Calculations on a vacancy of N in beta-Si3N4 [P63/m] (on the N site with 3 Si neighbours at a mean 1.73 Å, net spin 1 μB at charge +2 and 0 μB at charge +1) with DD-r²SCAN (remark: one charge is never the lowest (negative U); from an extrapolated curve; such values missed their lab check) yield a reorganization energy in charge state +2, from the optimized geometry of charge state +1 of 1.45 eV and a Huang–Rhys factor in charge state +2, starting from the geometry of charge state +1 of 38.
With DD-r²SCAN, we obtain for the Bi_Hf defect in monoclinic hafnium dioxide [P2₁/c, #14] (total spin moment of 1 μB in the 0 charge state and 0 μB in the -1 charge state) (remark: one charge is never the lowest (negative U); such values missed their lab check) a reorganization energy in charge state 0, from the optimized geometry of charge state -1 of 0.92 eV, a Huang–Rhys factor in charge state 0, starting from the geometry of charge state -1 of 16, an effective phonon frequency ħΩ for charge state 0 in the 0/-1 configuration coordinate diagram of 52 meV, a reorganization energy in charge state -1, from the optimized geometry of charge state 0 of 1.01 eV, a Huang–Rhys factor in charge state -1, starting from the geometry of charge state 0 of 17 and an effective phonon frequency ħΩ for charge state -1 in the 0/-1 configuration coordinate diagram of 52 meV.
With HSE06 hybrid DFT, we obtain for a vacancy of Si next to interstitial H in diamond cubic Si [Fd-3m] (net spin 1 μB at charge 0 and 2 μB at charge -1) (remark: the spin is unsure; such values missed their lab check) a reorganization energy in charge state 0, from the optimized geometry of charge state -1 of 0.22 eV, a Huang–Rhys factor in charge state 0, starting from the geometry of charge state -1 of 16, an effective phonon frequency ħΩ for charge state 0 in the 0/-1 configuration coordinate diagram of 14 meV, a reorganization energy in charge state -1, from the optimized geometry of charge state 0 of 0.25 eV, a Huang–Rhys factor in charge state -1, starting from the geometry of charge state 0 of 18 and an effective phonon frequency ħΩ for charge state -1 in the 0/-1 configuration coordinate diagram of 14 meV.
With HISS, we obtain for the Kᵢ defect in quartz (silicon dioxide) [P3₂21, #154] (total spin moment of 0 μB in the +1 charge state and 1 μB in the 0 charge state) (remark: one charge is never the lowest (negative U); such values missed their lab check) a reorganization energy in charge state +1, from the optimized geometry of charge state 0 of 3.59 eV.